At the r2SCAN level, AlAs (F-43m) with Be replacing 1.56% of the Al atoms (3.4×10²⁰ cm⁻³) (periodic array of neutral dopants, at the undoped r2SCAN lattice, site symmetry -43m) (remark: not checked against measurements) shows a mean nearest-neighbor distance of Be of 2.313 Å, a displacement of Be from the lattice site of 0.00 Å and a mean nearest-neighbor distance of the replaced atom in the undoped host of 2.459 Å.